Calculations on Br4 Ca1 Mg1 in C2/m, monoclinic with r2SCAN+rVV10 shifted to the HSE06 gap yield a RI (long-wavelength limit) of 1.81, a high-frequency dielectric constant of 3.28, a refractive index n (λ = 589 nm) of 1.84, a long-wavelength Δn of 0.035, an optical anisotropy Δn (589 nm) of 0.038 and an Abbe number V_d of 35.
With r2SCAN+rVV10 shifted to the HSE06 gap, we obtain for I4 O1 Ta1 Tl1 in C2, monoclinic a RI (long-wavelength limit) of 2.70, a high-frequency dielectric constant of 7.27, a refractive index n (λ = 589 nm) of 3.57, a long-wavelength Δn of 0.405, an optical anisotropy Δn (589 nm) of 1.168 and a direct absorption onset at α = 1 μm⁻¹ of 1.65 eV.
With r2SCAN shifted to the HSE06 gap, we obtain for F6 Fr1 Os1 in R-3m, rhombohedral a RI (long-wavelength limit) of 1.56, a high-frequency dielectric constant of 2.44, a refractive index n (λ = 589 nm) of 1.58, a long-wavelength Δn of 0.013, an optical anisotropy Δn (589 nm) of 0.013 and an Abbe number V_d of 45.
With r2SCAN shifted to the HSE06 gap, we obtain for Bi1 Li1 O6 Sr3 in C2/c, monoclinic a RI (long-wavelength limit) of 1.90, a high-frequency dielectric constant of 3.60, a refractive index n (λ = 589 nm) of 1.94, a long-wavelength Δn of 0.010, an optical anisotropy Δn (589 nm) of 0.012 and an Abbe number V_d of 28.
Calculations on NaTeO2Cl in P21/m with r2SCAN shifted to the HSE06 gap yield a RI (long-wavelength limit) of 1.93, a high-frequency dielectric constant of 3.73, a refractive index n (λ = 589 nm) of 1.99, a long-wavelength Δn of 0.196, an optical anisotropy Δn (589 nm) of 0.226 and an Abbe number V_d of 23.
Calculations on Ac1 Br6 Na2 Tl1 in R3, rhombohedral with r2SCAN+rVV10 shifted to the HSE06 gap yield a RI (long-wavelength limit) of 1.83, a high-frequency dielectric constant of 3.34, a refractive index n (λ = 589 nm) of 1.87, a long-wavelength Δn of 0.023, an optical anisotropy Δn (589 nm) of 0.026 and an Abbe number V_d of 26.
Calculations on Cr1 F6 K1 Na2 in P21/c, monoclinic with r2SCAN+U shifted to the HSE06 gap yield a RI (long-wavelength limit) of 1.41, a high-frequency dielectric constant of 1.99, a refractive index n (λ = 589 nm) of 1.42, a long-wavelength Δn of 0.007, an optical anisotropy Δn (589 nm) of 0.007 and an Abbe number V_d of 79.
With r2SCAN+rVV10 shifted to the HSE06 gap, we obtain for Cs4PmAc3S8 in R-3m a RI (long-wavelength limit) of 2.10, a high-frequency dielectric constant of 4.40, a refractive index n (λ = 589 nm) of 2.19, a long-wavelength Δn of 0.067, an optical anisotropy Δn (589 nm) of 0.084 and an Abbe number V_d of 16.
Calculations on Cs1 I6 Pu1 Sn1 in P312, trigonal with r2SCAN+rVV10 shifted to the HSE06 gap yield a RI (long-wavelength limit) of 1.98, a high-frequency dielectric constant of 3.91, a refractive index n (λ = 589 nm) of 2.07, a long-wavelength Δn of 0.041, an optical anisotropy Δn (589 nm) of 0.072 and a direct absorption onset at α = 1 μm⁻¹ of 2.51 eV.
With r2SCAN shifted to the HSE06 gap, we obtain for Cr2 Na1 O8 Rh1 in C2/m, monoclinic a RI (long-wavelength limit) of 2.45, a high-frequency dielectric constant of 5.99, a refractive index n (λ = 589 nm) of 2.82, a long-wavelength Δn of 0.226, an optical anisotropy Δn (589 nm) of 0.606 and a direct absorption onset at α = 1 μm⁻¹ of 2.32 eV.
Calculations on Ba1 O2 P1 Pa1 in P4mm, tetragonal with r2SCAN shifted to the HSE06 gap yield a RI (long-wavelength limit) of 2.59, a high-frequency dielectric constant of 6.71, a refractive index n (λ = 589 nm) of 2.93, a long-wavelength Δn of 0.511, an optical anisotropy Δn (589 nm) of 0.774 and a direct absorption onset at α = 1 μm⁻¹ of 2.42 eV.
With r2SCAN+rVV10 shifted to the HSE06 gap, we obtain for C2H6K3O8P in P-1 a RI (long-wavelength limit) of 1.52, a high-frequency dielectric constant of 2.30, a refractive index n (λ = 589 nm) of 1.53, a long-wavelength Δn of 0.071, an optical anisotropy Δn (589 nm) of 0.075 and an Abbe number V_d of 74.
Calculations on Rb2CeCoO4 in I-4 with r2SCAN+U shifted to the HSE06 gap yield a RI (long-wavelength limit) of 1.88, a high-frequency dielectric constant of 3.54, a refractive index n (λ = 589 nm) of 1.97, a long-wavelength Δn of 0.041, an optical anisotropy Δn (589 nm) of 0.044 and an Abbe number V_d of 9.1.
Calculations on VO2F in Pnma with r2SCAN+rVV10 shifted to the HSE06 gap yield a RI (long-wavelength limit) of 2.09, a high-frequency dielectric constant of 4.37, a refractive index n (λ = 589 nm) of 2.16, a long-wavelength Δn of 0.253, an optical anisotropy Δn (589 nm) of 0.273 and an Abbe number V_d of 22.
Calculations on Hf1 Pb1 Se4 Tl2 in C2/c, monoclinic with r2SCAN+rVV10 shifted to the HSE06 gap yield a RI (long-wavelength limit) of 3.18, a high-frequency dielectric constant of 10.1, a refractive index n (λ = 589 nm) of 3.76, a long-wavelength Δn of 0.094, an optical anisotropy Δn (589 nm) of 0.187 and a direct absorption onset at α = 1 μm⁻¹ of 2.24 eV.
With r2SCAN shifted to the HSE06 gap, we obtain for Fe1 Na4 O4 in P-1, triclinic a RI (long-wavelength limit) of 1.81, a high-frequency dielectric constant of 3.27, a refractive index n (λ = 589 nm) of 1.93, a long-wavelength Δn of 0.211, an optical anisotropy Δn (589 nm) of 0.330 and a direct absorption onset at α = 1 μm⁻¹ of 2.49 eV.
With r2SCAN+rVV10 shifted to the HSE06 gap, we obtain for K1 Po1 Rb1 Se4 in Cm, monoclinic a RI (long-wavelength limit) of 2.72, a high-frequency dielectric constant of 7.41, a refractive index n (λ = 589 nm) of 3.33, a long-wavelength Δn of 0.386, an optical anisotropy Δn (589 nm) of 0.287 and a direct absorption onset at α = 1 μm⁻¹ of 1.83 eV.
With r2SCAN+rVV10 shifted to the HSE06 gap, we obtain for BaHgSiS4 in Ama2 a RI (long-wavelength limit) of 2.27, a high-frequency dielectric constant of 5.14, a refractive index n (λ = 589 nm) of 2.37, a long-wavelength Δn of 0.179, an optical anisotropy Δn (589 nm) of 0.205 and an Abbe number V_d of 15.
Calculations on B2 O6 Si1 Sr1 in R-3, rhombohedral with r2SCAN shifted to the HSE06 gap yield a RI (long-wavelength limit) of 1.69, a high-frequency dielectric constant of 2.84, a refractive index n (λ = 589 nm) of 1.70, a long-wavelength Δn of 0.053, an optical anisotropy Δn (589 nm) of 0.055 and an Abbe number V_d of 79.
With r2SCAN shifted to the HSE06 gap, we obtain for CsVN2 in Fd-3m a RI (long-wavelength limit) of 3.30, a high-frequency dielectric constant of 10.9, a refractive index n (λ = 589 nm) of 3.15, a direct absorption onset at α = 1 μm⁻¹ of 1.28 eV, a calculated absorption edge offset above E_g of 0.02 eV and a direct absorption onset at α = 10 μm⁻¹ of 1.51 eV.
With r2SCAN+rVV10 shifted to the HSE06 gap, we obtain for ordered Sn0.5Ge0.5S2 in C2/m, monoclinic a RI (long-wavelength limit) of 2.74, a high-frequency dielectric constant of 7.51, a refractive index n (λ = 589 nm) of 3.02, a long-wavelength Δn of 0.169, an optical anisotropy Δn (589 nm) of 0.133 and a direct absorption onset at α = 1 μm⁻¹ of 2.24 eV.
Calculations on B7 Fe3 I1 O13 in R3c, rhombohedral with r2SCAN+U shifted to the HSE06 gap yield a RI (long-wavelength limit) of 1.85, a high-frequency dielectric constant of 3.42, a refractive index n (λ = 589 nm) of 1.88, a long-wavelength Δn of 0.002, an optical anisotropy Δn (589 nm) of 0.002 and an Abbe number V_d of 40. Experimentally, B7 Fe3 I1 O13 (boracite) has a size of the birefringence of 0.002 (single crystal, 298 K, switchable, sign reverses on 180° ferroelectric switching, light along polar axis).
With r2SCAN shifted to the HSE06 gap, we obtain for Cu2 La4 Mo1 O12 Zn1 in C2/m, monoclinic a RI (long-wavelength limit) of 1.98, a high-frequency dielectric constant of 3.93, a refractive index n (λ = 589 nm) of 2.03, a long-wavelength Δn of 0.053, an optical anisotropy Δn (589 nm) of 0.073 and an Abbe number V_d of 24.
Calculations on Ca2 Fe22 O33 in P1, triclinic with r2SCAN+U shifted to the HSE06 gap yield a RI (long-wavelength limit) of 2.32, a high-frequency dielectric constant of 5.40, a refractive index n (λ = 589 nm) of 2.40, a long-wavelength Δn of 0.056, an optical anisotropy Δn (589 nm) of 0.076 and a direct absorption onset at α = 1 μm⁻¹ of 1.34 eV.